MnPt5 in Cmmm by r2SCAN => magnetic moment 0.86 μB/atom
BaSr4U3O14 in Cmce, orthorhombic by HSE06 => magnetic moment 0.00 μB/atom
calcite-type MnCO3 by r²SCAN+U => magnetic moment 0.00 μB/atom
LiTaO3 in Pnma by HSE06 => magnetic moment 0.00 μB/atom
AuSbS in Pnma, orthorhombic by r2SCAN => magnetic moment 0.00 μB/atom
N-Nb2O5 by r2SCAN => magnetic moment 0.00 μB/atom
Zr2Cu2Ga3 in Cmcm, orthorhombic by r2SCAN => magnetic moment 0.00 μB/atom
Li3Pd in Fm-3m by r2SCAN => magnetic moment 0.00 μB/atom